PtCo7 (space group Fm-3m), (211) surface plane / r²SCAN / surface energy: 2.41 J/m^2
Lu2CaO4 (space group Pnma), (001) surface plane / r²SCAN / surface energy: 1.09 J/m^2
β-CrPO4 (space group Cmcm), (111) surface plane / r2SCAN+U / surface energy: 1.22 J/m^2
NiScC2 (space group P4/nmm), (110) surface plane, treated as non-magnetic / r²SCAN / surface energy: 1.39 J/m^2
BiLa2Rb4SbF16 (space group P1), (010) surface plane, different surface termination / PBEsol / surface energy: 0.30 J/m^2
Fr2GeO3 (space group Cmce), (041) surface / PBEsol / surface energy: 0.17 J/m^2
Sn4Hg (space group P6/mmm), (10-11) surface plane / r²SCAN (remark: perhaps lowered by a distortion) / surface energy: 0.39 J/m^2
Bi3SrBa6F8 (space group Pbam), (102) surface plane / r2SCAN+rVV10 (remark: perhaps lowered by a distortion) / surface energy: 0.63 J/m^2
Cu12Si3S8 (space group Fm-3m), (111) surface plane / r²SCAN / surface energy: 0.30 J/m^2
γ-TeO2, (010) surface plane / r²SCAN / surface energy: 0.39 J/m^2
Ag9Ba (space group C2/m), (001) surface plane / PBEsol / surface energy: 0.74 J/m^2
WC-type ZrS (space group P-6m2), (10-11) surface / r²SCAN / surface energy: 1.64 J/m^2
In2KSb2 (space group R-3m), (01-18) surface plane / r2SCAN+rVV10 / surface energy: 0.32 J/m^2
SnBaS3 (space group Pnma), (111) surface plane / r²SCAN / surface energy: 0.44 J/m^2
TlLaSn3Se5 (space group R3m), (10-17) surface / r²SCAN (remark: perhaps lowered by a distortion) / surface energy: 0.27 J/m^2
Y2O5C (space group Cmcm), (110) surface plane / r²SCAN / surface energy: 0.66 J/m^2
Ti7AlLa4Ba4O21N3 (space group P1), (102) surface plane / r²SCAN / surface energy: 1.12 J/m^2
BeZnS2 (space group Pmm2), (010) surface plane / r²SCAN / surface energy: 0.61 J/m^2
TaNbN2 (space group P63/mmc), (10-12) surface / r²SCAN / surface energy: 2.95 J/m^2
BiSn2Rh3 (space group P-62m), (0001) surface plane / r²SCAN / surface energy: 1.21 J/m^2
YCuGaSi (space group Cmcm), (170) surface / r²SCAN / surface energy: 1.36 J/m^2
NaFeS2 (space group C2/c), (010) surface / r²SCAN / surface energy: 0.16 J/m^2
TbInF4 (space group Cm), (010) surface / r²SCAN / surface energy: 0.35 J/m^2
GaKSb4 (space group Pnma), (102) surface plane / r2SCAN+rVV10 (remark: perhaps lowered by a distortion) / surface energy: 0.57 J/m^2
cotunnite-type ZrO2 (space group Pnma), (001) surface plane / r²SCAN / surface energy: 1.16 J/m^2 [experiment: ZrO2 (monoclinic, P21/c): mean surface energy = 3.4 J/m² (surface enthalpy, anhydrous surface, averaged over facets, calorimetry on nanoparticles)]
BiInLaAs (space group P21/m), (11-2) surface plane / r2SCAN+rVV10 / surface energy: 0.67 J/m^2
Pt2NaS3 (space group P63mc), (10-10) surface plane / r2SCAN+rVV10 / surface energy: 1.11 J/m^2
TaCuAg2S4 (space group P-42m), (110) surface plane / r²SCAN / surface energy: 0.48 J/m^2
Cu3Ni5Mn2Gd2 (space group Cmc21), (112) surface plane / r²SCAN / surface energy: 1.79 J/m^2
TiNiSb (space group F-43m), (110) surface, no spin / LDA / surface energy: 1.35 J/m^2
CsBa2GeO4F (space group I4/mcm), (110) surface / r²SCAN / surface energy: 0.64 J/m^2
Al6Sb4Te3 (space group Imm2), (172) surface / r2SCAN+rVV10 / surface energy: 0.67 J/m^2